Simulation summary

Within r2SCAN+rVV10, the ligand transfer F* + AlCl(CH3)2 → Cl* + AlF(CH3)2, which hands Cl to a top La atom (originally bonded to 9 F; already with 1 Cl in place of as many F) on LaF3(0001) (1.33 nm² surface cell) (remark: not checked against measurements) is found to have an energy of the deepest well located, relative to the separated reactants of -2.31 eV.
Within HSE06-D3(BJ)//r2SCAN+rVV10, the ligand transfer F* + SiCl2(CH3)2 → Cl* + SiFCl(CH3)2, which hands Cl to a top Ga atom (originally bonded to 5 F) on GaF3(01-12) at its fivefold site (2.01 nm² cell) (remark: not checked against measurements) is found to have an energy of the deepest well located, relative to the separated reactants of -1.94 eV.
Within ωB97M-V//r2SCAN+rVV10, the ligand transfer F* + TiCl4 → Cl* + TiFCl3, which hands Cl to a top Ga atom (originally bonded to 3 F and 2 O) on F-terminated β-Ga2O3(010) (11.6 F/nm²) (1.37 nm² surface cell) (remark: not checked against measurements; the surface is metastable, as it has a lower form) is found to have an energy of the deepest well located, relative to the separated reactants of -2.04 eV and a reaction energy from the strongest-bound state located to the separated products of 1.41 eV.
The ligand transfer F* + SiCl4 → Cl* + SiFCl3, which hands Cl to a top Zn atom (originally bonded to 5 F) on ZnF2(110) (1.65 nm² surface cell) was studied in rev-vdW-DF2//r2SCAN+rVV10 (remark: not checked against measurements), where its energy of the deepest well located, relative to the separated reactants equals -1.36 eV and its reaction energy from the strongest-bound state located to the separated products equals 0.59 eV.